Calculated properties

## aminated monoclinic HfO2(001), with 3.8 bridging NH2 and 3.8 bridging OH per nm², reaction O-H* + MoF6 → O-MoF5* + HF, 1.06 nm² cell
rev-vdW-DF2//r2SCAN+rVV10 results
remark: r2SCAN+rVV10 missed its lab check on barriers; a lower path may exist; the slab has a lower form
transition-state energy (relative to the separated reactants): -0.23 eV
largest barrier from a minimum on the path itself: 0.87 eV

## bare Cu(111), reaction Ru(dmpd)2 → C14H21Ru* + H* (by C-H scission; Ru(dmpd)2 = bis(2,4-dimethylpentadienyl)ruthenium) at a full inhibitor layer of aniline (bound by aniline → C6H6N* + ½ H2; 5.4 per nm²), 1.48 nm² cell
rev-vdW-DF2//r2SCAN+rVV10 results
remark: not checked against measurements; a surface atom is drawn up, over an unknown barrier; from a constrained structure, not a true saddle
transition-state energy (relative to the separated reactants): 3.10 eV
activation barrier (from the adsorbed state): 3.56 eV
shift of the transition-state energy by the inhibitor (inhibited less uninhibited surface, each at its best site): 2.68 eV

## bare TiN(100), reaction [C2H5S]* + Mo(CO)6 → [C2H5S]Mo(CO)5* + CO at a full inhibitor layer of ethanethiol (bound by EtSH → C2H5S* + ½ H2; 5.0 per nm²), 1.78 nm² cell, gas at 10 Pa
transition-state theory on optB88-vdW//r2SCAN+rVV10 results
remark: not checked against measurements; an unconfirmed saddle; other bonds change too; with estimated vibrations
log10 of the reverse rate constant in s⁻¹ (250 °C): 7.3
log10 of the reaction probability per collision (250 °C): -16.1

## bare Ru(0001), reaction Ru(EtCp)2 → C14H17Ru* + H* (by C-H scission; Ru(EtCp)2 = bis(ethylcyclopentadienyl)ruthenium) at a full inhibitor layer of butyltrihydroxysilane (bound by Si(nBu)(OH)3 → SiC4H11O3* + ½ H2; 5.1 per nm²), less one molecule per cell,, 1.57 nm² cell, gas at 10 Pa
transition-state theory on r2SCAN+rVV10 results
remark: not checked against measurements; an unconfirmed saddle; the reference layer relaxed to a lower form; with estimated vibrations
log10 of the prefactor of the reaction from the adsorbed state in s⁻¹ (250 °C): 12.8